Calculated properties

crystal, functional, remark, semilocal E_g(surface)/E_g(bulk) [%]
scheelite-type NbDyO₄, derived from a search for surface states (r2SCAN), 4f levels left out, 96